First-principles data

| Crystal | Symmetry | System | Method | Remark | Result |
|---|---|---|---|---|---|
| trigonal C1 N3 Nb2 Ta2(11$\bar{2}$0) surface | P$\bar{3}$m1, trigonal | 6.1 Å thick | PBEsol | - | WF 3.86 eV |
| trigonal Mo2 S3 Te1 | P$\bar{3}$m1, trigonal | bromine at the tellurium position, 1-in-6 replacement | LDA | doubtful: it includes the strain energy of another functional's geometry | substitution energy E$_{sub}$ -0.20 eV |